| compound | space group | theory | remark | energy of mixing from CsPbBr3 and CsGeBr3 in the I4/mcm structure [meV/atom] |
|---|---|---|---|---|
| Cs2PbGeBr6 | I4/m | PBE | doubtful: the cell and its end members may not have kept one structure | 4.273 |